Cu2LiNaSe2 (Immm), +1% biaxial strain parallel to (001) | r²SCAN | calculated smallest direct gap: 1.117 eV
SnFe3 (Pm-3m) | PBEsol | bulk modulus: 171 GPa